Calculated properties

r2SCAN+rVV10 gives rock-salt InAs (Fm-3m) a density of 6.96 g/cm³, an energy above competing phases of 196 meV/atom, a cohesive energy of 3.02 eV/atom and a states at Fermi level of 0.57 per eV per atom. Experiment gives InAs (F-43m) a cohesive energy of 2.82 eV per atom (enthalpy of atomisation). Experiment gives InAs (cubic, F-43m) a density of 5.667 g/cm³ (300 K).

r²SCAN predicts that a neutral vacant N site in InZr₇N₈ (Fm3̄m, #225) (in the nitrogen-rich limit) has a defect formation energy of 2.26 eV.

r²SCAN gives Sr₂Co₂O₅ (Cc, #9) an energy of formation of -2.10 eV per atom.

r2SCAN+rVV10 predicts that a Cu₂HgGeSeS₃(110) slab (Cm, #8) (remark: about 0.3 eV more on a face of like energy; a learned potential puts a cut that couldn't be used 0.10 J/m² lower) has a semilocal electron affinity of 4.70 eV and a semilocal ionisation energy of 4.94 eV.

r²SCAN predicts that TcFe3Ga2 (Cmmm) has a volume of 13.1 Å³ per atom.

r²SCAN predicts that Hf2CoCuGe2 (Pmc21) has a bulk modulus of 154 GPa.

HSE06 predicts that Mg2Cd3Se5 (Cmc21) has a calculated least direct gap of 2.31 eV.

r²SCAN gives a Ti₆Ni₁₆Si₇ G-phase(211) slab (non-spin-polarized) a surface energy of 2.57 J/m².

r²SCAN gives Zr₆FeTe₂ (P6̄2m, #189) a density of 7.42 g/cm³, an energy above competing phases of -7 meV/atom, a cohesive energy of 5.36 eV/atom and a states at Fermi level of 0.58 per eV per atom.

r2SCAN+rVV10 predicts that a Sc₃MgIn(110) slab (I4mm, #107) has a surface energy of 1.27 J/m².

r²SCAN predicts that Hf₃SnO₈ (P2, #3) has an electronic permittivity by r2SCAN of 4.31.

r²SCAN predicts that the (010) surface of AlSiCN (Pmc21) has a surface energy of 2.29 J/m².

r²SCAN gives a Sc₂In₄O₉(011̄2) slab (P3̄c1, #165) a semilocal electron affinity of 3.14 eV and a semilocal ionisation energy of 6.24 eV.

band alignment in G0W0 (on r2SCAN's bands) gives the (100) surface of SrCaSn (Pnma) (remark: about 0.9 eV less on a face of like energy) a barrier for electrons from InP by G0W0 at the most stable face of 2.58 eV.

r²SCAN gives orthorhombic PdSi a bulk modulus of 163 GPa.

HSE06 gives Bi₃AsTe₆ (R3m, #160) a calculated band gap of 0.79 eV.

r²SCAN predicts that Cs₂SnSb₂S₆ (P3̄, #147) has a net moment of 0.00 μB per atom.

RPBE predicts that a BiGa₃Te₂(110) slab (I4/mmm, #139) (remark: relaxed again to a volume 9% larger than its try's) has an adsorption energy of CO by RPBE of -0.04 eV, an adsorption energy of COOH by RPBE of 0.26 eV and an adsorption energy of CO less that of COOH by RPBE of -0.30 eV.

r²SCAN gives a SrPdCd₄(100) slab (Cmcm, #63) a work function of 3.51 eV.

r2SCAN+rVV10 predicts that KSn₃Te₄ (Cmmm, #65) has a net moment of 0.00 μB per atom.

r²SCAN predicts that a Zr₂Co₃Si₅(021) slab (Ibam, #72) has a work function of 4.55 eV.

r2SCAN+U predicts that BiTiNbO₆ (Pna2₁, #33) has a density of 6.66 g/cm³ and an energy above competing phases of 12 meV/atom.

r2SCAN+D4 gives ZnSb₂Te₄ (R3̄m, #166) a bulk modulus of 31 GPa.

r²SCAN predicts that the (010) surface of Mg3Pd7As4 (C2/m) has a work function of 4.37 eV.

r²SCAN predicts that MnFe₁₄Ga (Pm3̄m, #221) has a shear modulus of 84 GPa and a Young's modulus of 214 GPa.

GGA-PBEsol gives La2Pd4Al3 (Cmce) a shear modulus of 34 GPa and a Young's modulus of 92 GPa.

HSE06 with spin-orbit coupling gives CdIn₂SnAs₄ (I4̄2m, #121) an overall share of the valence edge's spins on one axis in HSE06 of 52 %, a spin splitting at the conduction edge in HSE06 of 0.000 meV, a linear coefficient of the conduction edge's spin splitting in HSE06 of 0.00 eV Å, a share of Rashba's pattern in the conduction edge's spins in HSE06 of 0.00 %, a valley splitting of the valence edge in HSE06 of 0.000 meV and an excess of the least direct gap over the band gap with spin-orbit coupling in HSE06 of 0.00 eV.

DD-r2SCANH with spin-orbit coupling gives ordered Hf₀.₂₅Zr₀.₇₅O₂ (P1̄, #2) an excess of the least direct gap over the band gap by DD-r2SCANH of 0.06 eV.

r²SCAN predicts that VMn₂B₄ (Immm, #71) has a largest atomic moment of 2.28 μB, a magnetisation of 0.93 T, a size of the spin polarisation at Fermi level of 20 % and a lead of parallel spins over the best other order of 60 meV per magnetic atom.

r2SCAN+U gives Ba7Cu24ZnO32 (P1) a net moment of 0.00 μB per atom.

r2SCAN+rVV10 predicts that Y₇Sn₃C₂ (I4/mmm, #139) has a net moment of 0.00 μB per atom.

r2SCAN+rVV10 predicts that BaAg₂Sb₂ (P4/nmm, #129) has an energy of formation of -0.58 eV per atom.